compound, space group, case, functional, result, experiment
Cu2ZnSnSe4, I-42m, -1.6% biaxial strain in the (001) plane, PBEsol, unit-cell parameter a 5.574 Å; lattice constant c 11.56 Å; density 5.797 g cm⁻³; average distance from each atom to its closest neighbor 2.413 Å; shortest Zn nearest-neighbour distance 2.447 Å; largest Zn–ligand distance in the first coordination shell 2.447 Å, "unstrained Cu2ZnSnSe4 (stannite, I-42m): a = 5.681, c = 11.34 Å (300 K), density = 5.67 g/cm³ (298 K)"
MgZn4S5, R3m, -2.4% uniaxial strain along [11-20], r2SCAN, unit-cell parameter a 3.848 Å; lattice constant c 47.44 Å; density 3.718 g cm⁻³; average distance from each atom to its closest neighbor 2.337 Å; shortest Zn nearest-neighbour distance 2.328 Å; largest Zn–ligand distance in the first coordination shell 2.348 Å, -
ordered Hf0.25Zr0.75S2, "P-42m, no. 111", external pressure of 6 GPa, PBE, unit-cell parameter a 6.163 Å; lattice constant c 6.167 Å; density 5.023 g cm⁻³; average distance from each atom to its closest neighbor 2.513 Å; shortest S nearest-neighbour distance 2.436 Å; largest S–ligand distance in the first coordination shell 2.572 Å, -
IrCuF8, "Imm2, no. 44", [100] axis strained uniaxially by -1.5%, PBEsol, unit-cell parameter a 6.304 Å; b-axis lattice constant 7.460 Å; lattice constant c 5.624 Å; density 5.120 g cm⁻³; average distance from each atom to its closest neighbor 1.839 Å; shortest Ir nearest-neighbour distance 1.860 Å, -
KCrAs2S7, C2, +2.4% biaxial strain in the (001) plane, PBEsol, unit-cell parameter a 9.072 Å; b-axis lattice constant 10.03 Å; lattice constant c 6.262 Å; density 2.746 g cm⁻³; average distance from each atom to its closest neighbor 2.311 Å; shortest S nearest-neighbour distance 2.174 Å, -
ZnCdSn4O6, "Cm, no. 8", -0.75% (010) biaxial strain, PBE, unit-cell parameter a 9.824 Å; b-axis lattice constant 5.500 Å; lattice constant c 8.530 Å; density 5.865 g cm⁻³; average distance from each atom to its closest neighbor 2.159 Å; shortest O nearest-neighbour distance 2.106 Å, -
Ca4Mn2Fe7O17, P1, -, PBE+U, unit-cell parameter a 6.097 Å; b-axis lattice constant 6.104 Å; lattice constant c 11.51 Å, -
TaNb2Co3, "P4/mmm, no. 123", ferromagnetic configuration, PBEsol, unit-cell parameter a 3.039 Å; lattice constant c 9.156 Å; density 10.68 g cm⁻³; average distance from each atom to its closest neighbor 2.624 Å, -
ordered Ta0.4Nb0.6N, "C2/m, no. 12", -, r2SCAN, unit-cell parameter a 10.43 Å; b-axis lattice constant 3.063 Å; lattice constant c 7.670 Å; density 10.96 g cm⁻³; average distance from each atom to its closest neighbor 2.157 Å; lattice parameter β (conventional cell) 118.5 deg, -
Lu3Cr13B2, "P6/mmm, no. 191", -, PBE, unit-cell parameter a 5.083 Å; lattice constant c 10.92 Å, -
Pr3Ni6Si2, Im-3m, -, PBE, unit-cell parameter a 8.973 Å, -
lead(II) metasilicate, "Pm-3m, no. 221", -, PBEsol, unit-cell parameter a 3.711 Å; density 9.201 g cm⁻³; average distance from each atom to its closest neighbor 2.009 Å; shortest O nearest-neighbour distance 1.856 Å; largest O–ligand distance in the first coordination shell 1.856 Å, PbSiO3 (phase not stated): density = 6.49 g/cm³ (given as specific gravity)
InGaSbBr, P3m1, -, rev-vdW-DF2, unit-cell parameter a 3.790 Å; lattice constant c 20.62 Å; density 4.999 g cm⁻³; average distance from each atom to its closest neighbor 2.794 Å, -
aluminium nitride, -, -, PBE, unit-cell parameter a 3.130 Å; lattice constant c 5.018 Å; density 3.198 g cm⁻³; average distance from each atom to its closest neighbor 1.902 Å; closest interatomic contact involving aluminum 1.902 Å, "a = 3.11, c = 4.98 Å (wurtzite, 298 K, ultrafine powder, X-ray diffraction), density = 3.26 g/cm³ (point group 6mm)"
ordered W0.5Mo0.5, "R3, no. 146", -, r2SCAN, unit-cell parameter a 7.139 Å; lattice constant c 8.741 Å; density 14.45 g cm⁻³; average distance from each atom to its closest neighbor 2.597 Å; shortest W nearest-neighbour distance 2.523 Å; largest W–ligand distance in the first coordination shell 3.099 Å, -
MoSn2S2Se4, P-3m1, at 4.5 GPa, rev-vdW-DF2, unit-cell parameter a 3.591 Å; lattice constant c 16.92 Å; density 6.270 g cm⁻³; average distance from each atom to its closest neighbor 2.592 Å; shortest Sn nearest-neighbour distance 2.565 Å; largest Sn–ligand distance in the first coordination shell 2.660 Å, -
PtNi7Si8, "Cm, no. 8", external pressure of 7.5 GPa, PBE, unit-cell parameter a 11.22 Å; b-axis lattice constant 6.654 Å; lattice constant c 5.203 Å; density 7.102 g cm⁻³; average distance from each atom to its closest neighbor 2.278 Å; shortest Si nearest-neighbour distance 2.249 Å, -
Li2FeP2S6, "P312, no. 149", +1.5% (0001) biaxial strain, PBEsol, unit-cell parameter a 6.032 Å; lattice constant c 6.428 Å; density 2.656 g cm⁻³; average distance from each atom to its closest neighbor 2.200 Å; shortest Li nearest-neighbour distance 2.620 Å; largest Li–ligand distance in the first coordination shell 2.673 Å, -
ordered Mg0.2Zn0.8O, "Cm, no. 8", -1% (100) biaxial strain, PBE, unit-cell parameter a 10.84 Å; b-axis lattice constant 3.244 Å; lattice constant c 7.920 Å; density 4.969 g cm⁻³; average distance from each atom to its closest neighbor 1.988 Å; shortest O nearest-neighbour distance 1.974 Å, -
K6TiMnO7, "Pc, no. 7", -, PBE+U, unit-cell parameter a 6.629 Å; b-axis lattice constant 9.302 Å; lattice constant c 11.37 Å; lattice parameter β (conventional cell) 123.2 deg, -
Cs2CoTi2O6, "C2221, no. 20", -, PBE+U, unit-cell parameter a 7.199 Å; b-axis lattice constant 10.13 Å; lattice constant c 11.78 Å, -
InAlO3, "Cm, no. 8", [001] axis strained uniaxially by -1.5%, PBE, unit-cell parameter a 12.26 Å; b-axis lattice constant 3.132 Å; lattice constant c 6.373 Å; density 5.374 g cm⁻³; average distance from each atom to its closest neighbor 1.915 Å; shortest Al nearest-neighbour distance 1.818 Å, -
chromium diantimonide, "Pnn2, no. 34", -, PBEsol, unit-cell parameter a 5.946 Å; b-axis lattice constant 6.801 Å; lattice constant c 3.252 Å; density 7.463 g cm⁻³; average distance from each atom to its closest neighbor 2.652 Å; shortest Cr nearest-neighbour distance 2.652 Å, "CrSb2 (loellingite, Pnnm): density = 7.24 g/cm³"
Cd4SSe2Te, P3m1, -, PBEsol, unit-cell parameter a 4.332 Å; lattice constant c 14.16 Å; density 5.537 g cm⁻³; average distance from each atom to its closest neighbor 2.618 Å; shortest Se nearest-neighbour distance 2.626 Å; largest Se–ligand distance in the first coordination shell 2.650 Å, -